{"compound": "Na2ThAs2", "space_group": "P-3m1", "method": "DFT-PBEsol", "shear modulus (Hill average) [GPa]": 27.80, "Young's modulus (Hill average) [GPa]": 69.10, "elastic constant C11 [GPa]": 95.94, "elastic constant C12 [GPa]": 29.07, "elastic constant C13 [GPa]": 27.54}
{"compound": "Cd3Pb4SeTe6", "space_group": "C2/m, monoclinic", "method": "DFT-PBEsol", "shear modulus (Hill average) [GPa]": 22.08, "Young's modulus (Hill average) [GPa]": 57.71, "Poisson's ratio (Hill average)": 0.307}
{"compound": "CaP2", "space_group": "P21/m, monoclinic", "method": "MACE-MPA-0 (machine-learned potential)", "shear modulus (Hill average) [GPa]": 30.90, "Young's modulus (Hill average) [GPa]": 77.30, "Poisson's ratio (Hill average)": 0.251, "longitudinal speed of sound in a polycrystal [km/s]": 5.816, "transverse speed of sound in a polycrystal [km/s]": 3.354, "elastic Debye temperature [K]": 404.7}
{"compound": "Br2Cl2Cs2Pt", "space_group": "Pmm2, orthorhombic", "method": "hybrid DFT (HSE06)", "shear modulus (Hill average) [GPa]": 5.32, "Young's modulus (Hill average) [GPa]": 13.35, "Poisson's ratio (Hill average)": 0.254, "longitudinal speed of sound in a polycrystal [km/s]": 2.011, "transverse speed of sound in a polycrystal [km/s]": 1.154, "elastic Debye temperature [K]": 110.6}
{"compound": "Co4FeNi12Pt", "space_group": "P-1, triclinic", "method": "MACE-MPA-0 (machine-learned potential)", "shear modulus (Hill average) [GPa]": 101.2, "Young's modulus (Hill average) [GPa]": 262.2, "highest zone-centre vibration of the computed cell [cm⁻¹]": 270.1, "energy of mixing from Co2FeNi6 and Co2PtNi6 in the C2/m structure [meV/atom]": 2.484, "Poisson's ratio (Hill average)": 0.295, "longitudinal speed of sound in a polycrystal [km/s]": 5.991}
{"compound": "ordered BeSn0.5Si0.5SbAs", "space_group": "P1, triclinic", "method": "PET-MAD-S 1.6 (machine-learned potential)", "shear modulus (Hill average) [GPa]": 41.24, "Young's modulus (Hill average) [GPa]": 101.4, "highest zone-centre vibration of the computed cell [cm⁻¹]": 532.8, "energy of mixing from Be2SnSiAs4 and Be2SnSiSb4 in the I-4 structure [meV/atom]": 20.38, "Poisson's ratio (Hill average)": 0.229, "longitudinal speed of sound in a polycrystal [km/s]": 4.852}
{"compound": "CoAu2CuSn4", "space_group": "P3m1", "method": "PET-OMat-S (machine-learned potential)", "shear modulus (Hill average) [GPa]": 24.44, "Young's modulus (Hill average) [GPa]": 66.76, "elastic constant C11 [GPa]": 105.0, "elastic constant C12 [GPa]": 74.33, "elastic constant C13 [GPa]": 62.91, "elastic constant C33 [GPa]": 138.7}
{"compound": "AlBGaSb3", "space_group": "Imm2, orthorhombic", "method": "DFT (r2SCAN)", "shear modulus (Hill average) [GPa]": 41.30, "Young's modulus (Hill average) [GPa]": 102.2, "Poisson's ratio (Hill average)": 0.238, "longitudinal speed of sound in a polycrystal [km/s]": 4.814, "transverse speed of sound in a polycrystal [km/s]": 2.824, "elastic Debye temperature [K]": 317.6}